{"formula": "orthorhombic chromium vanadium oxide CrVO₄", "sg": "Cmmm", "xc": "r2SCAN+U", "volumetric strain ΔV/V0 due to filling with Li [%]": 16.4, "mean lithium intercalation potential [V]": 2.57, "energy above competing phases after full Li insertion [meV atom⁻¹]": 91, "number of Li atoms inserted per formula unit": 2, "average binding energy of interstitial Li [eV]": 2.57}
{"formula": "fresnoite-type Rb₂V₃O₈", "xc": "r2SCAN+U", "volumetric strain ΔV/V0 due to filling with Li [%]": 0.5, "mean lithium intercalation potential [V]": 1.64, "energy above competing phases after full Li insertion [meV atom⁻¹]": 98, "number of Li atoms inserted per formula unit": 2, "average binding energy of interstitial Li [eV]": 1.64}
{"formula": "Y5V2O12", "sg": "P-1", "xc": "r2SCAN+U", "volumetric strain ΔV/V0 due to filling with Li [%]": 0.4, "mean lithium intercalation potential [V]": 2.34, "energy above competing phases after full Li insertion [meV atom⁻¹]": -4, "average binding energy of interstitial Li [eV]": 2.34}